Calculated properties

Within r²SCAN, Ho<sub>5</sub>N<sub>4</sub>Y (space group P-3m1) is found to have a calculated density of 9.01 g cm⁻³, an energy relative to the most stable decomposition products of 35 meV/atom and a density of states at the Fermi level of 0.24 per eV per atom.
Measurements on CaGa2P2 (hexagonal, P63/mmc) find a density of 3.853 g/cm³ (single crystal, 200 K, X-ray density). CaGa<sub>2</sub>P<sub>2</sub> (space group P2/m) was studied in r²SCAN, where its calculated density equals 3.83 g cm⁻³, its energy relative to the most stable decomposition products equals 15 meV/atom and its cohesive energy E<sub>c</sub> equals 3.71 eV per atom.
Within r2SCAN+rVV10, SSe<sub>5</sub>Zr<sub>2</sub> (space group Pm) is found to have a calculated density of 5.40 g cm⁻³, an energy relative to the most stable decomposition products of 8 meV/atom and a cohesive energy E<sub>c</sub> of 4.85 eV per atom.
Within r2SCAN+rVV10, AsTe<sub>2</sub> (space group P2<sub>1</sub>/c) is found to have a calculated density of 5.85 g cm⁻³, an energy relative to the most stable decomposition products of 28 meV/atom and a cohesive energy E<sub>c</sub> of 2.67 eV per atom.
Bi<sub>2</sub>Hf<sub>2</sub>IrRh (space group P-4m2) was studied in r2SCAN+rVV10, where its calculated density equals 13.72 g cm⁻³, its energy relative to the most stable decomposition products equals 3 meV/atom and its cohesive energy E<sub>c</sub> equals 6.03 eV per atom.
Within r2SCAN+rVV10, As<sub>3</sub>GeIrOs (space group Pm) is found to have a calculated density of 11.11 g cm⁻³, an energy relative to the most stable decomposition products of 47 meV/atom and a cohesive energy E<sub>c</sub> of 5.23 eV per atom.
HoBO3 (space group R-3c) was studied in r²SCAN, where its calculated density equals 6.37 g cm⁻³ and its energy relative to the most stable decomposition products equals 38 meV/atom.
O<sub>2</sub>PrRb (space group R-3m) was studied in r2SCAN+rVV10, where its calculated density equals 5.63 g cm⁻³ and its energy relative to the most stable decomposition products equals -111 meV/atom.